Calculated properties

r2SCAN+rVV10 gives CaSnTe2 in #227 a formation energy from the elements of -1.05 eV per atom.
r2SCAN predicts that Mg2TiGeO6 in #146 has a bulk modulus B of 183 GPa.